First-principles data

monoclinic InGa3N3As (Cm, #8), (0 1 0) facet, 5.2 Å slab by DFT-PBEsol => surface energy 0.8 J/m²
monoclinic ordered GeS0.4Se0.2Te0.4 (Cm, #8), (0 1 0) facet, 4.0 Å slab by DFT-HSE06 (remark: doubtful: it includes the strain energy of another functional's geometry) => surface energy 0.1 J/m²
Si4C3Ge (Pmc21), (110) surface, 8.6 Å film by PBEsol+D3(BJ) (remark: doubtful: it includes the strain energy of another functional's geometry) => surface energy 2.1 J/m²
La2IrAg (R-3m), (10-10) surface, 12.1 Å film by optB88-vdW (remark: doubtful: it includes the strain energy of another functional's geometry) => surface energy 1.1 J/m²
monoclinic CoCr2Se4 (C2/m, #12), (1 1 0) facet, 6.8 Å slab by DFT-PBEsol (remark: doubtful) => surface energy 0.7 J/m²
Fe5Co2 (R-3m), (10-11) surface, 10.1 Å film by vdW-DF2 (remark: doubtful: it includes the strain energy of another functional's geometry) => surface energy 2.2 J/m²
Fe2HfF8 (I-42m), (110) surface, 3.5 Å film by DFT-PBEsol (remark: doubtful: the cell isn't fully relaxed) => surface energy 0.6 J/m²
tetragonal PtTe (P42/mmc, #131), (1 0 1) facet, 10.2 Å slab by SevenNet-0 (machine-learned potential) => surface energy 0.4 J/m²
hexagonal Zr2Si (P-62m, #189), (10-10) facet, 19.0 Å slab by DFT-r2SCAN => surface energy 2.0 J/m²
orthorhombic TaNb2W2Mo (Amm2, #38), (0 1 0) facet, 9.0 Å slab by DFT-PBEsol => surface energy 3.0 J/m²
MgAu2Bi (P4/mmm), (110) surface, 12.1 Å film by PBEsol+D3 (remark: doubtful: it includes the strain energy of another functional's geometry) => surface energy 1.3 J/m²
orthorhombic ordered Cd0.2Hg0.4Zn0.4Se (Imm2, #44), (1 0 0) facet, 6.2 Å slab by SG4 (remark: doubtful: it includes the strain energy of another functional's geometry) => surface energy 0.3 J/m²